Calculated properties

Compound & Symmetry & System & Functional & Remark & Maximum zone-center phonon frequency (no LO-TO splitting) [cm^-1] \\
\hline
Ba2PbHfO6 (barium lead hafnium oxide) & P4/mmm & - & MACE-MPA-0 (machine-learned potential) & without LO-TO splitting & 645 \\
ordered Ta0.5Nb0.5As & Imm2 & +1% biaxial strain in the (001) plane, other dimensions held & DFT-PBEsol & without LO-TO splitting & 263 \\
ordered NaMg0.5Cd0.5 & P6_3/mmc & +4.5% uniaxial strain along [1-100], other dimensions held & DFT (LDA) & without LO-TO splitting & 187 \\
TiZrS2Se2 & P3m1 & - & SevenNet-0+D3(BJ) (machine-learned potential) & without LO-TO splitting & 338 \\